At the WC level, Hf2Ti3N5 [C2/m] (under biaxial strain of -2.4% in the (001) plane) shows a density of states within about 0.2 eV of the Fermi level of 0.387 states/eV per atom, an energy relative to the unstrained cell of 22.43 meV/atom and a mean in-plane stress, positive in tension of -14.99 GPa. At the WC level, W2Ni3Co3 [Amm2] (lattice parameters set to W2Rh3Co3 values) shows a density of states within about 0.2 eV of the Fermi level of 0.904 states/eV per atom and a largest spin moment on one atom of 0.000 μB. At the DFT-PBEsol level, W3GeSi5 [Cm] (remark: doubtful) shows a density of states within about 0.2 eV of the Fermi level of 0.100 states/eV per atom. According to PBEsol+SOC, Ir6GeSi2 [P-62m] has a density of states within about 0.2 eV of the Fermi level of 0.829 states/eV per atom. At the DFT-PBE level, NbWO4 [Cmmm] (under biaxial strain of -0.8% in the (001) plane) (remark: doubtful: the average over energy may be far from the value at the Fermi level itself, and can even change the other way) shows a density of states within about 0.2 eV of the Fermi level of 0.503 states/eV per atom. According to WC, TiNbSi2 [Cmmm] (under biaxial strain of -2.4% in the (001) plane) has a density of states within about 0.2 eV of the Fermi level of 0.554 states/eV per atom. At the DFT (LDA) level, Pb3GeSn2 [Imm2] shows a density of states within about 0.2 eV of the Fermi level of 0.252 states/eV per atom. According to revPBE, a sheet of WTiSe3Te (+1.5% biaxial strain in its plane) has a density of states within about 0.2 eV of the Fermi level of 0.567 states/eV per atom. According to DFT-PBE, HfTi4C2N3 [Imm2] has a density of states within about 0.2 eV of the Fermi level of 0.327 states/eV per atom. At the DFT (LDA) level, MoSbBr [P-6m2] (at 3 GPa) shows a density of states within about 0.2 eV of the Fermi level of 0.981 states/eV per atom. According to revPBE, Ba2TiTaO6 [P4/mmm] (+0.8% uniaxial strain along [001]) has a density of states within about 0.2 eV of the Fermi level of 0.254 states/eV per atom, an energy relative to the unstrained cell of 0.626 meV/atom and a uniaxial stress, positive in tension of 1.614 GPa. According to WC, NbWCrN3 [P3m1] (remark: not the ground state; doubtful) has a density of states within about 0.2 eV of the Fermi level of 0.614 states/eV per atom. At the DFT-PBEsol level, TiCoSi [P-62m] shows a density of states within about 0.2 eV of the Fermi level of 0.754 states/eV per atom. According to DFT (LDA), CoAgAl [P3m1] has a density of states within about 0.2 eV of the Fermi level of 0.831 states/eV per atom, a mean Fermi velocity of 3.015 10⁵ m/s, a spin polarisation near the Fermi level of -44.37 % and a largest spin moment on one atom of 0.984 μB. At the vdW-DF level, WReS3Se [P3m1] shows a density of states within about 0.2 eV of the Fermi level of 0.598 states/eV per atom. At the revPBE level, Sc2Ru3Fe3C2 [P-4m2] shows a density of states within about 0.2 eV of the Fermi level of 0.943 states/eV per atom, a spin polarisation near the Fermi level of -46.15 % and a largest spin moment on one atom of 1.110 μB.